crystal; symmetry; theory; result
BiSnMgLa; No. 47; r2SCAN+rVV10; "nearest neighbours (La–Sn) 3.35 Å; nearest neighbours (Mg–Bi) 3.35 Å"
ordered Sc2CTe0.5S0.5; No. 187; DFT (r2SCAN); "states at the Fermi level per eV per atom of its element (Sc 3d) 0.25; states at the Fermi level per eV per atom of its element (C 2p) 0.029; states at the Fermi level per eV per atom of its element (Te 5s) 0.002; states at the Fermi level per eV per atom of its element (Te 5p) 0.28; states at the Fermi level per eV per atom of its element (S 3p) 0.018"
Au2RhTa; No. 119; DFT (r2SCAN); mean interband ε2 from 800 to 2500 nm 27
Ni2Pd3Au; P4/mmm; DFT (r2SCAN); magnetic moment 0.45 μB/atom
Co6HfSc5; No. 65; DFT (r2SCAN); "mean Bader basin volume (Sc) 10.7 Å³; mean Bader basin volume (Hf) 14.5 Å³; mean Bader basin volume (Co) 19.7 Å³"
EuAu3(CN)6·3H2O; No. 193; hybrid DFT (HSE06); theoretical band gap 0.20 eV
SrCa2Pt7B2; R-3m; DFT (r2SCAN); "interband ε2 (3 eV) 9.6; interband ε2 (5 eV) 5.9"
C16H8Cl2Cu2N4O2; No. 2; r2SCAN+rVV10; "energy above hull 234 meV/atom; cohesive energy 5.37 eV/atom; density 2.32 g/cm³"
IrMoNbHf; No. 216; DFT (r2SCAN); "nearest neighbours (Hf–Ir) 2.80 Å; nearest neighbours (Hf–Mo) 2.80 Å; nearest neighbours (Nb–Mo) 2.80 Å"
Al10Cu2Ca; No. 69; DFT (r2SCAN); resistivity times mean free path along worst axis 18.2 ×10⁻¹⁶ Ω m²
C14H16F2N2O3; P-1; r2SCAN+rVV10; "mean Bader basin volume (C) 8.5 Å³; mean Bader basin volume (H) 6.1 Å³; mean Bader basin volume (O) 16.4 Å³; mean Bader basin volume (N) 11.1 Å³; mean Bader basin volume (F) 16.2 Å³"
InMnTlF6; No. 163; r2SCAN+U; site moments (Mn) 4.28 μB
V2PaGaO8; No. 65; DFT (r2SCAN); volume 11.2 Å³/atom
ScYGe2O7; No. 5; DFT (r2SCAN); "field gradient Vzz (Ge) 6.45 ×10²¹ V/m²; field gradient's asymmetry (Ge) 0.34; quadrupole coupling size (Ge) 30.6 MHz; highest NQR line (Ge) 5.04 MHz"
Zr2Ni9Al; P4/mmm; DFT (r2SCAN); magnetic moment 0.04 μB/atom
InNi2Ba; No. 51; DFT (r2SCAN); "unscreened plasma energy of free electrons 3.72 eV; least unscreened plasma energy over polarisations 3.44 eV; lowest plasmon 10.69 eV; plasmonic quality −ε1/ε2 at 633 nm 0.13; sunlight absorbed by an opaque piece 42 %; daylight through a 10 nm film 31 %"